DFT results

formula & system & theory & remark & initial-state Ga 1s binding-energy shift (relative to its element's mean in the defect-free film) [eV] & initial-state Ga 1s binding-energy shift (relative to the same atom without the defect) [eV] \\
\hline
a-InGaZnO (In:Ga:Zn = 2:1:1) & Ga atom (bonded to 4 O; 3.07 Å from the defect) at interstitial H (charge -1; as a hydroxyl; nearest metals Ga at 2.4 Å, Zn at 2.5 Å, In at 2.6 Å, Zn at 2.7 Å and Ga at 3.1 Å) & r2SCAN & not checked against measurements; a learned potential made the glass; metals trap two of the electrons, and in HSE06 such forms are almost never as stable as charge +1; includes a lasting rearrangement of the glass; without the cell's charged background, about 0.2 eV higher per unit of positive charge; with the core hole its sign may differ & 0.18 & 0.20 \\